Computed values

## triclinic Rb2KVF6 (P-1, No. 2)
r2SCAN+U results
magnetic moment at the V site: 1.54 Bohr magnetons

## monoclinic NiRh2Ir8 (C2/m, No. 12)
DFT-r2SCAN results
modulus of rigidity (G): 198 GPa
Young's modulus of elasticity: 498 GPa
Poisson's ratio σ: 0.26
density ρ: 19.7 g/cm^3
bulk modulus −V(∂P/∂V): 342 GPa
elastic anisotropy (universal index): 0.24

## monoclinic Cu3OF5 (P2_1, No. 4)
DFT-r2SCAN results
magnetic moment: 0.22 μB per atom

## orthorhombic ordered Hf0.5Ti0.5O2 (Cmmm, No. 65)
DFT-r2SCAN results
zz component of the Hf electric-field-gradient tensor in its principal axis system: -11.9 ×10²¹ V/m²
EFG asymmetry parameter η at the Hf site: 0.03
Hf NQCC (absolute value): 969 MHz
max. NQR freq. (Hf): 208 MHz
zz component of the Ti electric-field-gradient tensor in its principal axis system: 3.75 ×10²¹ V/m²
EFG asymmetry parameter η at the Ti site: 0.11

## tetragonal Ba2MgPd3As4 (P-4m2, No. 115)
DFT-r2SCAN results
hyperbolic spectral bandwidth Δ(ħω): 0.00 eV
average interband contribution to Im(ε) in the 800–2500 nm range: 26

## monoclinic KLiSi2O5 (P2_1, No. 4)
r2SCAN shifted to the HSE06 gap results
refractive index approximately perpendicular to (001) at a wavelength of 589 nm: 1.54
index of refraction along b at a wavelength of 589 nm: 1.55
n (λ = 589 nm, E at 5° to a): 1.56
expt.: KLiSi2O5 (phase not stated): refractive index = 1.54 (at 589 nm, greatest principal value)

## orthorhombic Pt5GaAl2 (Pbam, No. 55)
DFT-r2SCAN results
ρλ product along the least favorable axis: 22.2 ×10⁻¹⁶ Ω m²

## orthorhombic CaY4Bi5 (Immm, No. 71)
r2SCAN+rVV10 results
modulus of rigidity (G): 28.0 GPa
Young's modulus of elasticity: 71.8 GPa
Poisson's ratio σ: 0.28
density ρ: 7.57 g/cm^3
bulk modulus −V(∂P/∂V): 54.5 GPa
elastic anisotropy (universal index): 2.0

## trigonal Mo2Cr (P-3m1, No. 164)
DFT-r2SCAN results
optical dielectric constant (real part, 633 nm): -3.2
imaginary part of the relative permittivity at 633 nm: 49

## Na6Ni3MnSb2O12 (P2)
DFT-HSE06 results
bandgap calculated with spin–orbit coupling (SOC): 2.83 eV

## orthorhombic SrV2O(PO4)2 (Pnma, No. 62)
r2SCAN+U results
electron occupation of the 3d subshell per vanadium atom: 3.1
band center ε_3d − E_VBM of occupied V states: -2.58 eV
electron occupation of the 3p subshell per phosphorus atom: 1.0
band center ε_3p − E_VBM of occupied P states: -7.26 eV
electron occupation of the 2p subshell per oxygen atom: 5.1
band center ε_2p − E_VBM of occupied O states: -4.90 eV

## monoclinic La3AgO6 (P2/m, No. 10)
DFT-r2SCAN results
m_e* (DOS): 2.6 m0
N_C (300 K): 1e+20 cm⁻³
energy separation between the two lowest conduction bands: 3.39 eV
hole effective mass: 2.4 m0
DOS effective mass m*_DOS (holes): 2.8 m0
effective density of states at the valence band edge at 300 K: 1.2e+20 cm⁻³

## rhombohedral SrNiZn2 (R3m, No. 160)
DFT-r2SCAN results
E_form: -0.23 eV per atom

## monoclinic Bi3Sb2 (Cm, No. 8)
r2SCAN+rVV10 results
C11: 89.2 GPa
C12: 25.9 GPa
C13: 23.7 GPa
C22: 88.5 GPa
C23: 24.0 GPa
C33: 36.7 GPa

## monoclinic Mg3Cu4Al2 (C2/m, No. 12)
DFT-r2SCAN results
color coordinate L*: 87
CIE 1976 a* coordinate: 0.00
CIE b*: 2
chroma (C*_ab): 2

## orthorhombic Sn4Sb3Se (Cmmm, No. 65)
r2SCAN+rVV10 results
interband imaginary permittivity ε″ at 0.5 eV: 104
interband imaginary permittivity ε″ at 0.75 eV: 72
interband imaginary permittivity ε″ at 1 eV: 33
interband imaginary permittivity ε″ at 1.25 eV: 43
interband imaginary permittivity ε″ at 1.5 eV: 52
interband imaginary permittivity ε″ at 2 eV: 30

## tetragonal MgCu4Zn8 (I4/m, No. 87)
DFT-r2SCAN results
wavelength of the dip in reflectivity: 740 nm
minimum reflectance of the dip: 61 %

## rhombohedral Cs4Rb3KBr8 (R-3m, No. 166)
r2SCAN+rVV10 results
effective mass of holes in the a–b plane: 3.5 m0
c-axis hole effective mass: 3.7 m0

## Mo5Cr4 (I4/mmm)
DFT-r2SCAN results
ρλ product along the least favorable axis: 20.5 ×10⁻¹⁶ Ω m²

## orthorhombic Sr2Ru2Rh3B4 (Fmmm, No. 69)
DFT-r2SCAN results
E_form: -0.52 eV per atom

## tetragonal Cu2GaBSe4 (I-4, No. 82)
DFT-r2SCAN results
B/G ratio: 2.02
compressional wave velocity: 4.90 km s⁻¹
S-wave velocity V_S: 2.67 km s⁻¹
Debye sound velocity v_D: 2.98 km s⁻¹
T_D: 331 K
lower limit of lattice thermal conductivity: 0.79 W/(m K)

## monoclinic Hf3Al7 (C2/m, No. 12)
DFT-r2SCAN results
optical dielectric constant (real part, 633 nm): 3.7
imaginary part of the relative permittivity at 633 nm: 25

## cubic ScHfNiRh (F-43m, No. 216)
DFT-r2SCAN results
interband imaginary permittivity ε″ at 0.5 eV: 58
interband imaginary permittivity ε″ at 0.75 eV: 21
interband imaginary permittivity ε″ at 1 eV: 11
interband imaginary permittivity ε″ at 1.25 eV: 8.5
interband imaginary permittivity ε″ at 1.5 eV: 8.0
interband imaginary permittivity ε″ at 2 eV: 9.1

## orthorhombic La2Cu2Al (Immm, No. 71)
DFT-r2SCAN results
lanthanum 5d density of states at the Fermi energy per eV per lanthanum atom: 1.53
lanthanum 4f density of states at the Fermi energy per eV per lanthanum atom: 0.15
copper 3d density of states at the Fermi energy per eV per copper atom: 0.12
aluminum 3p density of states at the Fermi energy per eV per aluminum atom: 0.65

## Hf3Rh4Al (P4/mmm)
DFT-r2SCAN results
density of states at the Fermi energy: 0.59 per eV per atom

## monoclinic KAuI3 (P2_1/c, No. 14)
r2SCAN+rVV10 results
B_0: 14 GPa

## V2Cr3 (I4/mmm)
DFT-r2SCAN results
vanadium 3d density of states at the Fermi energy per eV per vanadium atom: 0.90
chromium 3d density of states at the Fermi energy per eV per chromium atom: 0.46

## triclinic K2Mo2O3(O2)4·4H2O (P-1, No. 2)
DFT-r2SCAN results
cell volume per atom: 11.8 A^3/atom

## rhombohedral Ca2CuZn (R3m, No. 160)
r2SCAN+rVV10 results
electron occupation of the 3d subshell per copper atom: 9.9
centre of gravity of the occupied Cu 3d states with respect to the Fermi energy: -3.20 eV
electron occupation of the 3d subshell per zinc atom: 10
centre of gravity of the occupied Zn 3d states with respect to the Fermi energy: -7.48 eV

## monoclinic Cu3Au4Zn2 (C2/m, No. 12)
DFT-r2SCAN results
C44: 55.9 GPa
C55: 33.2 GPa
C66: 54.8 GPa
C15: 17.9 GPa
C25: -0.1 GPa
C35: -10.4 GPa

## monoclinic Fr2SnTe2Se (C2/m, No. 12)
r2SCAN+rVV10 results
mean Bader charge on francium atoms: 0.79 e
mean Bader charge on tin atoms: 0.99 e
mean Bader charge on tellurium atoms: -0.84 e
mean Bader charge on selenium atoms: -0.90 e

## trigonal SrCaMg2Sn2 (P3m1, No. 156)
DFT-r2SCAN results
ρλ product along the least favorable axis: 175 ×10⁻¹⁶ Ω m²